Computed values

| Compound | Symmetry | Method | Result |
|---|---|---|---|
| tetragonal Ca2InIr4Sn3 | P-4m2 | DFT (r2SCAN) | ħω_p (intraband, unscreened) 3.62 eV; minimum unscreened plasma energy over polarizations 2.82 eV; first (lowest) plasmon energy 13.44 eV; −Re(ε)/Im(ε) at a wavelength of 633 nm 0.24; αs (opaque sample) 40 %; light transmittance τv of a 10 nm layer 28 % |
| Na2Eu2Ti3O10 | I4/mmm | DFT (r2SCAN) | ħω_p (intraband, unscreened) 0.75 eV; minimum unscreened plasma energy over polarizations 0.05 eV; first (lowest) plasmon energy 12.56 eV; αs (opaque sample) 86 %; light transmittance τv of a 10 nm layer 94 %; energy width ΔE of the hyperbolic window 0.00 eV |
| tetragonal Cu5Pd2Rh | I4/mmm | DFT (r2SCAN) | ħω_p (intraband, unscreened) 4.34 eV; minimum unscreened plasma energy over polarizations 4.23 eV; −Re(ε)/Im(ε) at a wavelength of 633 nm 0.45; αs (opaque sample) 34 %; light transmittance τv of a 10 nm layer 23 %; energy width ΔE of the hyperbolic window 0.00 eV |
| tetragonal Al4Ni3Rh | P4/mmm | DFT (r2SCAN) | ħω_p (intraband, unscreened) 5.65 eV; minimum unscreened plasma energy over polarizations 4.92 eV; −Re(ε)/Im(ε) at a wavelength of 633 nm 0.23; αs (opaque sample) 39 %; light transmittance τv of a 10 nm layer 43 %; mean imaginary dielectric constant ε₂ due to interband transitions at wavelengths of 800 to 2500 nm 22 |
| tetragonal AgAu7In2Sn2 | I4/mmm | DFT (r2SCAN) | ħω_p (intraband, unscreened) 5.30 eV; minimum unscreened plasma energy over polarizations 3.55 eV; first (lowest) plasmon energy 9.69 eV; −Re(ε)/Im(ε) at a wavelength of 633 nm 1.7; αs (opaque sample) 20 %; light transmittance τv of a 10 nm layer 26 % |
| rhombohedral Al3IrMg2 | R-3m | DFT (r2SCAN) | ħω_p (intraband, unscreened) 4.79 eV; minimum unscreened plasma energy over polarizations 4.73 eV; first (lowest) plasmon energy 16.71 eV; −Re(ε)/Im(ε) at a wavelength of 633 nm 0.27; αs (opaque sample) 37 %; light transmittance τv of a 10 nm layer 20 % |
| orthorhombic Al9Pd2Sr3 | Immm | DFT (r2SCAN) | ħω_p (intraband, unscreened) 3.25 eV; minimum unscreened plasma energy over polarizations 2.90 eV; first (lowest) plasmon energy 13.16 eV; −Re(ε)/Im(ε) at a wavelength of 633 nm 0.14; αs (opaque sample) 40 %; light transmittance τv of a 10 nm layer 23 % |
| rhombohedral CuSe2Zn | R3m | DFT (r2SCAN) | ħω_p (intraband, unscreened) 3.63 eV; minimum unscreened plasma energy over polarizations 3.20 eV; first (lowest) plasmon energy 1.94 eV; extent of the optically clear region above the plasmon energy 1.57 eV; αs (opaque sample) 52 %; light transmittance τv of a 10 nm layer 92 % |
| hexagonal Al3IrRh2Zr3 | P-62m | DFT (r2SCAN) | ħω_p (intraband, unscreened) 3.68 eV; minimum unscreened plasma energy over polarizations 2.79 eV; first (lowest) plasmon energy 16.73 eV; αs (opaque sample) 44 %; light transmittance τv of a 10 nm layer 20 %; energy width ΔE of the hyperbolic window 0.00 eV |
| monoclinic Au2Sr2Zn | C2/m | DFT (r2SCAN) | ħω_p (intraband, unscreened) 3.26 eV; minimum unscreened plasma energy over polarizations 2.71 eV; first (lowest) plasmon energy 8.24 eV; −Re(ε)/Im(ε) at a wavelength of 633 nm 0.74; αs (opaque sample) 36 %; light transmittance τv of a 10 nm layer 40 % |
| rhombohedral ordered Hf0.5Zr0.5N | R-3m | DFT (r2SCAN) | ħω_p (intraband, unscreened) 7.88 eV; minimum unscreened plasma energy over polarizations 7.17 eV; first (lowest) plasmon energy 3.37 eV; extent of the optically clear region above the plasmon energy 0.00 eV; −Re(ε)/Im(ε) at a wavelength of 633 nm 6.7; αs (opaque sample) 12 % |
| Sc6As3TeSe2 | C2/m | DFT (r2SCAN) | ħω_p (intraband, unscreened) 3.75 eV; minimum unscreened plasma energy over polarizations 3.07 eV; first (lowest) plasmon energy 17.66 eV; αs (opaque sample) 61 %; light transmittance τv of a 10 nm layer 51 %; energy width ΔE of the hyperbolic window 0.00 eV |
| orthorhombic Mo3Nb4Re | Pmmm | DFT (r2SCAN) | ħω_p (intraband, unscreened) 7.48 eV; minimum unscreened plasma energy over polarizations 7.07 eV; first (lowest) plasmon energy 11.60 eV; −Re(ε)/Im(ε) at a wavelength of 633 nm 0.09; αs (opaque sample) 34 %; light transmittance τv of a 10 nm layer 20 % |
| orthorhombic Al2La3 | Immm | DFT (r2SCAN) | ħω_p (intraband, unscreened) 2.96 eV; minimum unscreened plasma energy over polarizations 2.60 eV; first (lowest) plasmon energy 11.74 eV; −Re(ε)/Im(ε) at a wavelength of 633 nm 0.08; αs (opaque sample) 39 %; light transmittance τv of a 10 nm layer 20 % |
| Sc3Zn5 | I4/mmm | DFT (r2SCAN) | ħω_p (intraband, unscreened) 3.20 eV; minimum unscreened plasma energy over polarizations 2.82 eV; first (lowest) plasmon energy 13.56 eV; αs (opaque sample) 44 %; light transmittance τv of a 10 nm layer 26 %; energy width ΔE of the hyperbolic window 0.00 eV |
| orthorhombic AlMg14Sb | Amm2 | DFT (r2SCAN) | ħω_p (intraband, unscreened) 4.93 eV; minimum unscreened plasma energy over polarizations 4.68 eV; first (lowest) plasmon energy 11.73 eV; −Re(ε)/Im(ε) at a wavelength of 633 nm 2.0; αs (opaque sample) 13 %; light transmittance τv of a 10 nm layer 19 % |